DFT results

We ran r²SCAN+U on triclinic Cs₅NiO₂(O₂)₂ in No. 2 and found that its ΔEf is -1.2 eV per atom.
When cubic ordered LaSe₀.₇₅S₀.₂₅ in No. 221 is calculated with r²SCAN+rVV10, the Ep,mid/Ep,max of the three principal plasma energies is 1, the solar absorptance of a flat surface is 41 %, the visible light transmittance of a film 10 nm thick is 71 %, the plasmonic FOM (−Re ε/Im ε) at 633 nm is 0.76, the reflectivity R(λ = 633 nm) is 44 % and the reflectance contrast between polarisations at 633 nm is 0 points.
When trigonal In₄Te₂Se₃ in No. 164 is calculated with rev-vdW-DF2, the ΔEf is -0.4 eV per atom.
We ran r2SCAN on monoclinic SrOs₃RhB₄ in No. 3 and found that its average volume per atom is 13 Å³ per atom.
We ran r²SCAN+U on orthorhombic NiPd₄O₅ in No. 40 and found that its shear elastic modulus is 42 GPa and its Young's modulus E is 116 GPa.
We ran r²SCAN+rVV10 on alpha-GeSe and found that its net magnetization is 0.0 μB per atom.
When trigonal Ti₂Zn₂N in No. 164 is calculated with r2SCAN, the ρ(300 K) is 25 micro-ohm cm.
We ran r²SCAN+rVV10 on monoclinic Cd₅P₂I₄ in No. 8 and found that its net magnetization is 0.0 μB per atom.
When tetragonal NaLaO₂ in No. 141 (temperature: 300, mass of: Na, mass: 133.0) is calculated with Boltzmann equation in r²SCAN+rVV10, with Na's mass set to 133, the orientation-averaged phonon thermal conductivity at 300 K from the Boltzmann transport equation using r²SCAN and a modified mass for one element is 3.57 W m⁻¹ K⁻¹, the largest eigenvalue of κ_lat (r2SCAN, phonon BTE, T = 300 K, one element's mass altered) is 3.58 W m⁻¹ K⁻¹, the κ_lat along the lowest-conductivity axis (T = 300 K, BTE, r²SCAN, mass of one atomic species changed) is 3.56 W m⁻¹ K⁻¹, the r2SCAN-BTE phonon thermal conductivity anisotropy factor (highest/lowest direction) at 300 K after changing the atomic mass of one element is 1.01, the κ_lat (avg., isotopically pure, 300 K, r2SCAN-BTE, mass of one element modified) is 3.57 W m⁻¹ K⁻¹ and the mean fractional linewidth ⟨Γ/ω⟩ at T = 300 K from the phonon BTE (r2SCAN, one element assigned a different mass) is 4.80 %.
We ran r2SCAN on monoclinic LaGaN₂ in No. 14 and found that its bulk elastic modulus is 115 GPa.
We ran PBEsol on YTh2H6 in Immm and found that its crystallographic density Dx is 8.13 g/cm3, its ΔE vs. competing phases is 4 meV atom⁻¹ and its DOS(EF) is 0.20 per eV per atom.
We ran derived from AMSET without the carriers' screening of phonons (r²SCAN's bands fitted to HSE06's, with spin-orbit coupling), and from the phonons' Boltzmann equation (r²SCAN+rVV10) on hexagonal KSnSb in No. 186 (temperature: 300) and found that its n-type zT_max at 600 K with κ_lat extrapolated from 300 K is 1.29.
We ran r²SCAN+rVV10 on the orthorhombic NbSe₅(010) surface in No. 63 and found that its work function Φ is 4.4 eV.
When monoclinic Ti₂O₂N in No. 15 is calculated with r2SCAN, the average volume per atom is 11 Å³ per atom.
We ran r2SCAN on the orthorhombic CoFe₂S₃(010) surface in No. 44 and found that its specific surface energy is 0.5 J/m².
When tetragonal Cu₄SiS₅ in No. 82 is calculated with r2SCAN, the crystallographic density Dx is 4.23 g/cm3, the ΔE vs. competing phases is 0 meV atom⁻¹, the E_coh per atom is 3.98 eV per atom and the DOS(EF) is 0.61 per eV per atom.